First-principles data

1. hydrolytic Si–N scission by the acid H3O⁺(aq) in a Si(NH2)F2-N(SiH3)2 cluster representing silicon nitride, 3 further explicit waters, etchant at 1 mol/L, associative path: ωB97M-V/SMD//B3LYP-D4 (remark: this method missed its lab check; ωB97M-V's Si-N barriers are far below those from measured etch rates) gas-phase electronic term ΔE‡_gas of the Gibbs energy of activation at 25 °C -71.0 kJ mol⁻¹, continuum solvation component of the Gibbs free energy barrier at 25 °C 33.9 kJ mol⁻¹, ΔZPVE term in ΔG‡ (25 °C) 15.3 kJ mol⁻¹, thermal enthalpy term in the activation free energy at 25 °C -2.6 kJ mol⁻¹, −TΔS contribution to ΔG‡ at 25 °C 60.4 kJ mol⁻¹
2. aqueous cleavage of the Sn-O bond of Sn(OH)3-OSn(OH)2CH3 (a cluster model of a tin-oxo resist) by F⁻, 3 further explicit waters, etchant at 1 mol/L, a path on which the metal first binds the new group: ωB97M-V/SMD//B3LYP-D4 (remark: this method missed its lab check; the metal has fewer neighbors than in many solids, so may react far more easily than its film; the metal may hold too few waters; ωB97M-V's barriers on metals are below measured ones; forms with a further bridge, which can be much lower, were left out) gas-phase electronic term ΔE‡_gas of the Gibbs energy of activation at 25 °C 31.4 kJ mol⁻¹, continuum solvation component of the Gibbs free energy barrier at 25 °C 16.8 kJ mol⁻¹, ΔZPVE term in ΔG‡ (25 °C) 1.4 kJ mol⁻¹, thermal enthalpy term in the activation free energy at 25 °C -2.5 kJ mol⁻¹, −TΔS contribution to ΔG‡ at 25 °C 3.4 kJ mol⁻¹
3. breaking of the P-F bond on acid hydrolysis of the [PH(O)2-F]⁻ anion by H3O⁺ in water, 3 further explicit waters, etchant at 1 mol/L, associative path: ωB97M-V/SMD//B3LYP-D4 (remark: this method missed its lab check; probably too high, as the hydronium must stay beside the bond) gas-phase electronic term ΔE‡_gas of the Gibbs energy of activation at 25 °C -430.5 kJ mol⁻¹, continuum solvation component of the Gibbs free energy barrier at 25 °C 455.3 kJ mol⁻¹, ΔZPVE term in ΔG‡ (25 °C) 6.4 kJ mol⁻¹, thermal enthalpy term in the activation free energy at 25 °C -6.0 kJ mol⁻¹, −TΔS contribution to ΔG‡ at 25 °C 62.9 kJ mol⁻¹
4. Si–Ge bond cleavage in Si(OH)3-GeH3 (a cluster model of SiGe) by HF in aqueous solution, 3 further explicit waters, etchant at 1 mol/L, associative path: ωB97M-V/SMD//B3LYP-D4 (remark: this method missed its lab check; ωB97M-V's barriers for Ge and SiGe are far above those from measured etch rates) gas-phase electronic term ΔE‡_gas of the Gibbs energy of activation at 25 °C 39.8 kJ mol⁻¹, continuum solvation component of the Gibbs free energy barrier at 25 °C -40.2 kJ mol⁻¹, ΔZPVE term in ΔG‡ (25 °C) 4.8 kJ mol⁻¹, thermal enthalpy term in the activation free energy at 25 °C -0.8 kJ mol⁻¹, −TΔS contribution to ΔG‡ at 25 °C 50.0 kJ mol⁻¹